Calculated properties

Ga_Zn–Vac_Zn in B4 OZn (charge 0, spin 1/2, about C1 symmetry, nucleus: Zn with 4 O at 1.92 to 2.01 Å, 2.01 Å from the atom with the most spin) was studied in r2SCAN on HSE06 geometries (remark: the isotropic part lacks core polarization), where its a_iso(⁶⁷Zn) equals -17.9 MHz and its axial hyperfine parameter b(⁶⁷Zn) (where A∥ = a + 2b) equals 2.89 MHz.
Within r2SCAN on r2SCAN+rVV10 geometries, reacted SiH3 (split into SiH (on Ru) and 2 × H (on Ru)) on pristine RuAl(110) (coverage 1.00 per nm²) (remark: other products may be lower) is found to have an electron work function (EWF) with adsorbate of 4.62 eV.
Within ωB97M(2)//PBE0-D3(BJ), the gas-phase reaction ZnMe(SiH3) → Zn(SiH3) + Me (remark: the same calculation in ωB97M-V missed its lab check) is found to have a bond-breaking enthalpy at 298 K of 304.0 kJ/mol.
gaseous SbHBr2 (name: dibromohydridoantimony) was studied in ωB97M-V//ωB97X-D3(BJ), where its E(cation, rearranged minimum) − E(cation, neutral geometry) equals -0.78 eV and its E(anion//anion) − E(anion//neutral) equals -1.53 eV.
Within transition-state theory on ωB97M-V//PBE0-D3(BJ), the gas-phase reaction GeH3(OSiMe3) → GeH2 + SiMe3(OH) (remark: not checked against measurements) is found to have a log10 of the first-order rate coefficient at the high-pressure limit, in s⁻¹, at 200 °C of -14.1, a log10 of the first-order rate coefficient at the high-pressure limit, in s⁻¹, at 300 °C of -9.3 and a log10 of the first-order rate coefficient at the high-pressure limit, in s⁻¹, at 400 °C of -5.9.
ZrO2:Mg (Pca2₁, 3.12% cation-site substitution, 1.56% of O sites vacant for charge balance) ((111) film at -2% biaxial strain, one quasi-random Zr31MgO63 cell, lowest unconstrained path found for polarization reversal in 32 formula units) was studied in DFT (LDA) (remark: not checked against measurements; its saddle is one of uniform reversal), where its ferroelectric switching energy barrier equals 14.4 meV per formula unit.
Within DFT (r2SCAN), interstitial Ni in CaF2 (Fm-3m) (remark: a lower state may be missing) is found to have a number of unpaired electrons in the +3 charge state of 3, a number of unpaired electrons in the +2 charge state of 2, a number of unpaired electrons in the +1 charge state of 1, a number of unpaired electrons in the 0 charge state of 0.0, a number of unpaired electrons in the -2 charge state of 0.0 and a local magnetic moment on the Ni atom in charge state +3, within its PAW sphere of 2.03 Bohr magnetons.
an N vacancy near the interface of Si3N4 on the polar faces of GaN (1.4 Å into the amorphous Si3N4 from interface 2, the N face, (000-1), of GaN against Si3N4, total charge +1, reaction: the N vacancy + H2 → 2 H on its cations) was studied in DFT (r2SCAN) (remark: one path at one site in one model; the bonds that change differ from those named; the reactants have a lower arrangement; only H's modes are counted; not checked against measurements), where its zero-point energy correction to the forward activation energy, with hydrogen equals -0.027 eV, its zero-point energy contribution to the forward reaction barrier for deuterium equals -0.019 eV, its zero-point correction to the reverse barrier with hydrogen equals -0.090 eV, its ZPE correction to the reverse activation energy (D) equals -0.064 eV, its ZPE correction to ΔE_rxn with ordinary hydrogen (protium) equals 0.063 eV and its ΔZPE of reaction for D equals 0.045 eV.
tetragonal (P42/nmc) HfO2 with Al on 6.25% of the cation sites and compensating vacancies on 1.56% of the O sites, with the dopants filling adjacent cation planes in turn, normal to the polar phase's c axis (stress-free, Hf30Al2O63 cell) was studied in r2SCAN+rVV10 (remark: the tetragonal cell is distorted, and is tetragonal only on average), where its average volume per cation equals 32.89 Å3.
The reaction HfCl4 → HfCl3* + Cl* at a full inhibitor layer of aniline (bound by aniline → C6H6N* + H*; 1.4 per nm²) on SiO2 (amorphous, dried, strained exposed Si, 1.4 free OH/nm²) (1.45 nm² cell) was studied in rev-vdW-DF2//r2SCAN+rVV10 (remark: not checked against measurements; one patch of a glass that a learned potential made; the slab has a lower form), where its adsorbed-product state energy with respect to the isolated reactants equals -0.41 eV.
Mo(CO)6 adsorbed on a full inhibitor layer of HCOOH (bound by HCOOH → CHO2* + ½ H2; 7.2 per nm²), less one molecule per cell, on clean (110) surface of molybdenum (1.54 nm² cell) was studied in r2SCAN+rVV10 (remark: not checked against measurements), where its E_ads of the molecule (negative = bound) equals -0.92 eV.
Within ωB97M-V//ωB97X-D3(BJ), the gas-phase dissociative electron attachment e⁻ + PhNHMe → Ph⁻ + NHMe (parent molecule: N-methylaniline) (remark: not checked against measurements) is found to have a thermochemical reaction threshold ΔE(0 K) of 3.18 eV.
Within ωB97M-V//ωB97X-D3(BJ), gaseous Ru(EtCp)Me(CO) (name: carbonyl(ethylcyclopentadienyl)(methyl)ruthenium) (remark: not checked against measurements) is found to have a vertical IP of 7.49 eV, an adiabatic ionization energy of 7.06 eV, a vertical EA of 0.80 eV, an adiabatic EA of 1.27 eV and a vertical detachment energy of the anion of 1.64 eV.
O at an interstitial site in amorphous Ga-Zn oxide (Ga:Zn = 1:5 at. ratio) (mean over sites) was studied in HISS (remark: a learned potential made the glass; not checked against measurements, and a related check on crystals missed), where its (2−/0) thermodynamic transition level below the conduction band edge equals 1.53 eV and its (2−/0) thermodynamic transition level above the valence band edge equals 1.89 eV.
Within hybrid DFT (HSE06), interstitial C in hexagonal La2O3 (P-3m1) (in the lowest form on its migration path) (remark: a rival form or path lies close; not checked against measurements) is found to have a charge-state -2 relaxation volume, Fermi level pinned to the valence band edge of 20.7 Å3 and a charge-state -2 relaxation volume, Fermi level pinned to the conduction band edge of 19.0 Å3.
Within harmonic transition-state theory on r2SCAN+rVV10//rev-vdW-DF2, the reaction SiHCl2* → SiCl2* + H* on Si-terminated NbSi2(10-12) (remark: the same calculation in rev-vdW-DF2 missed its lab check on barriers) is found to have a log10 of the forward rate constant in s⁻¹ at 200 °C of 9.7, a log10 of the forward rate constant in s⁻¹ at 300 °C of 10.4, a log10 of the forward rate constant in s⁻¹ at 400 °C of 10.9 and a log10 of the reverse rate constant in s⁻¹ at 300 °C, per site at unit coverages of 7.9.
Within optB88-vdW//r2SCAN+rVV10, the reaction O-H* + TiCl4 → O-TiCl3* + HCl on disordered RuO2 on Ru(0001) with an OH density of 3.8 nm⁻² (ruthenium native-oxide model) (1.57 nm² cell) (remark: not checked against measurements; its electronic state is in doubt; one patch of a glass that a learned potential made; other bonds change too) is found to have a byproduct desorption energy, E_des of 0.38 eV.
A Ga atom (bonded to 4 O at 1.82 to 1.89 Å) in low-density amorphous InGaZnO4 (4.75 g/cm³) (defect-free, quenched sample 7) was studied in HSE06 on r2SCAN geometries (remark: such values missed their lab check; a learned potential made the glass; the sign means little, as η is near 1), where its NQCC C_Q for Ga-71 equals 13.4 MHz.
the surface reaction AlH(CH3)2I(ads) + ScI2(ads) → AlH(CH3)I(ads) + Sc(CH3)I2(ads) on Al/Sc-terminated Al3Sc(111) was studied in r2SCAN+rVV10//rev-vdW-DF2 (remark: this method puts whole depositions too far uphill), where its reaction energy E_rxn, non-interacting separate adsorbates equals -0.30 eV.
the reaction SiHCl3* → SiHCl2* + Cl* on Si-terminated Mo3Si(110) was studied in RPBE//rev-vdW-DF2 (remark: DFT didn't follow the whole path; the reactant is unbound in this method, so this means little), where its activation energy from the adsorbed reactant equals 0.08 eV.
Within rev-vdW-DF2//r2SCAN+rVV10, the reaction O-H* + MoOCl4 → O-MoOCl3* + HCl on amorphous Ta2O5 with 4.7 OH per nm² (1.27 nm² cell) (remark: r2SCAN+rVV10 missed its lab check on barriers; a lower path may exist; a proton moves first, over the path's highest saddle; includes a surface proton's move; one patch of a glass that a learned potential made; other bonds change too; the slab has a lower form) is found to have an energy barrier with respect to the adsorbed state of 0.23 eV.
Within B2GP-PLYP-D3(BJ)//ωB97X-D3(BJ), the gas-phase dissociative electron attachment e⁻ + Ru(PhEt)(dmbd) → Ru(dmbd)⁻ + PhEt (PhEt: ethylbenzene, dmbd: 2,3-dimethylbutadiene) (remark: not checked against measurements) is found to have a thermochemical reaction threshold ΔE(0 K) of 3.25 eV.
Within transition-state theory on rev-vdW-DF2//r2SCAN+rVV10, the reaction N-Ti(NMe2)3* + NH3 → N-Ti(NH2)(NMe2)2* + HNMe2 (co-reactant's ligand exchange; following N-H* + Ti(NMe2)4 → N-Ti(NMe2)3* + HNMe2; the grafted Ti is bonded to one NH of the surface) on β-Si3N4(0001) with 6.0 NH2 and 6.0 NH per nm² (1.50 nm² cell) (remark: r2SCAN+rVV10 missed its lab check on barriers) is found to have a log10 of the number of barrier crossings per second per free site from the gas at 1 Torr, 100 °C of -3.2, a log10 of the number of barrier crossings per second per free site from the gas at 1 Torr, 200 °C of -2.0, a log10 of the number of barrier crossings per second per free site from the gas at 1 Torr, 300 °C of -1.2, a log10 of the number of barrier crossings per second per free site from the gas at 1 Torr, 400 °C of -0.6, a log10 of the rate constant in s⁻¹ from the adsorbed state at 100 °C of 4.4 and a log10 of the rate constant in s⁻¹ from the adsorbed state at 200 °C of 6.3.
an isolated pair of neutral Al and Os atoms (lowest electronic state found, positive if the Os end is positive) was studied in scalar-relativistic r2SCAN, where its μ(R = 0.25 Å) equals 0.61 D, its μ(R = 0.3 Å) equals -0.40 D, its μ(R = 0.35 Å) equals -1.01 D, its μ(R = 0.4 Å) equals 0.24 D, its μ(R = 0.45 Å) equals 0.35 D and its μ(R = 0.5 Å) equals 1.90 D.